{"compound": "fluorinated (10-10)-oriented wurtzite ZnO, fluorine areal density 11.9×10¹⁴ cm⁻²", "system": "reaction Zn(CH3CN)2* + 2 F* → Zn vacancy + ZnF2(CH3CN)2(g) at a top Zn atom (originally bonded to 4 F and 1 O), cell area 1.34 nm²", "method": "HSE06-D3(BJ)//r2SCAN+rVV10", "remark": "not checked against measurements; the surface is metastable, as it has a lower form", "desorption energy of the etching product [eV]": 3.21}
{"compound": "chlorinated monoclinic HfO2(-111), with 9.2 Cl per nm²", "system": "reaction Hf(NMe2)2* + 2 Cl* → Hf vacancy + HfCl2(NMe2)2(g) at a top Hf atom (originally bonded to 4 O and 3 Cl), 1.31 nm² cell", "method": "rev-vdW-DF2//r2SCAN+rVV10", "remark": "not checked against measurements; includes the strain of a crowded layer; may include a rearrangement of the surface", "desorption energy of the etching product [eV]": 1.38}
{"compound": "a-Al2O3 with an areal fluorine density of 7.2×10¹⁴ cm⁻²", "system": "reaction Al(TMEDA)* + 3 F* → Al vacancy + AlF3(TMEDA)(g) (TMEDA = tetramethylethylenediamine) at a top Al atom (originally bonded to 2 O and 2 F), cell area 1.11 nm²", "method": "HSE06-D3(BJ)//r2SCAN+rVV10", "remark": "not checked against measurements; one patch of a glass that a learned potential made; the surface is metastable, as it has a lower form", "desorption energy of the etching product [eV]": 3.11}
{"compound": "LaF3 surface with (0001) orientation", "system": "reaction La(acac)* + 2 F* → La vacancy + LaF2(acac)(g) at a top La atom (originally bonded to 9 F), cell area 1.33 nm²", "method": "r2SCAN+rVV10", "remark": "not checked against measurements", "desorption energy of the etching product [eV]": 5.92}
{"compound": "MgCl2(10-14)", "system": "reaction Mg(PMe3)2* + 2 Cl* → Mg vacancy + MgCl2(PMe3)2(g) at a top Mg atom (originally bonded to 5 Cl), 1.56 nm² cell", "method": "RPBE//r2SCAN+rVV10", "remark": "not checked against measurements; a state may be metastable", "desorption energy of the etching product [eV]": 0.25}
{"compound": "five-coordinate site of α-AlF3(01-12)", "system": "reaction Al(py)2* + 3 F* → Al vacancy + AlF3(py)2(g) (py = pyridine) at a top Al atom (originally bonded to 5 F), cell area 1.92 nm²", "method": "ωB97M-V//r2SCAN+rVV10", "remark": "not checked against measurements; a state may be metastable", "desorption energy of the etching product [eV]": 4.16}
{"compound": "HfF4(100) with a single HfF4 unit added", "system": "reaction Hf(hfac)3* + F* → HfF(hfac)3(g) at the added Hf atom (originally bonded to 6 F), cell area 1.52 nm²", "method": "RPBE//r2SCAN+rVV10", "remark": "not checked against measurements; a state may be metastable; crowded by its periodic images", "desorption energy of the etching product [eV]": -2.17}
{"compound": "InF3 surface with (01-12) orientation", "system": "reaction In* + 3 F* → In vacancy + InF3(g) at a top In atom (originally bonded to 6 F), cell area 1.17 nm²", "method": "ωB97M-V//r2SCAN+rVV10", "remark": "not checked against measurements", "desorption energy of the etching product [eV]": 4.89}
{"compound": "HfF4 surface with (100) orientation", "system": "reaction Hf(acnac)2* + 2 F* → Hf vacancy + HfF2(acnac)2(g) (acnac = 4-iminopent-2-en-2-olate) at a top Hf atom (originally bonded to 6 F), cell area 1.52 nm²", "method": "HSE06-D3(BJ)//r2SCAN+rVV10", "remark": "not checked against measurements; a state may be metastable", "desorption energy of the etching product [eV]": 3.66}
{"compound": "fluorinated monoclinic HfO2(-111), with 18.3 F per nm²", "system": "reaction Hf(hfac)2* + 2 F* → Hf vacancy + HfF2(hfac)2(g) at a top Hf atom (originally bonded to already come out onto the surface, 6.3 Å from its site, and has 6 F), in a rebuilt form of the surface, 1.31 nm² cell", "method": "r2SCAN+rVV10", "remark": "not checked against measurements; crowded by its periodic images; the surface has many rebuilt forms, and lower ones may exist; the surface is metastable, as it has a lower form", "desorption energy of the etching product [eV]": 3.82}
{"compound": "bare β-Ga2O3(010)", "system": "reaction GaCl3(PMe3)2* + 3 H* (on O) → Ga vacancy holding 3 H + GaCl3(PMe3)2(g) at a top Ga atom (originally bonded to 3 O), 1.37 nm² cell", "method": "RPBE//r2SCAN+rVV10", "remark": "not checked against measurements; a state may be metastable; the surface is metastable, as it has a lower form", "desorption energy of the etching product [eV]": -0.17}
{"compound": "NiCl2 surface with (10-14) orientation", "system": "reaction Ni(Me2amd)2* → Ni vacancy + Ni(Me2amd)2(g) (Me2amd = N,N'-dimethylacetamidinate) at a top Ni atom (originally bonded to 5 Cl), cell area 1.44 nm²", "method": "RPBE//r2SCAN+rVV10", "remark": "not checked against measurements; its electronic state is in doubt", "desorption energy of the etching product [eV]": 0.05}
{"compound": "β-ZrF4 (-111) facet", "system": "reaction Zr(hfac)2* + 2 F* → Zr vacancy + ZrF2(hfac)2(g) at a top Zr atom (originally bonded to 6 F), cell area 1.80 nm²", "method": "RPBE//r2SCAN+rVV10", "remark": "not checked against measurements", "desorption energy of the etching product [eV]": -0.73}
{"compound": "fluorinated (111)-oriented slab of bixbyite In2O3 with 3.4 × 10¹⁴ fluorine atoms per cm²", "system": "reaction In(OCH3)3* → In vacancy + In(OCH3)3(g) at a top In atom (originally bonded to 3 O and 3 F), cell area 1.78 nm²", "method": "HSE06-D3(BJ)//r2SCAN+rVV10", "remark": "not checked against measurements", "desorption energy of the etching product [eV]": 6.98}
{"compound": "GaF3(01-12), fivefold site", "system": "reaction Ga(PMe3)* + 3 F* → Ga vacancy + GaF3(PMe3)(g) at a top Ga atom (originally bonded to 5 F), cell area 2.01 nm²", "method": "rev-vdW-DF2//r2SCAN+rVV10", "remark": "not checked against measurements", "desorption energy of the etching product [eV]": 4.46}
{"compound": "CoCl2 surface with (10-14) orientation", "system": "reaction Co(NMe2)* + Cl* → Co vacancy + CoCl(NMe2)(g) at a top Co atom (originally bonded to 5 Cl), cell area 1.49 nm²", "method": "HSE06-D3(BJ)//r2SCAN+rVV10", "remark": "not checked against measurements", "desorption energy of the etching product [eV]": 3.28}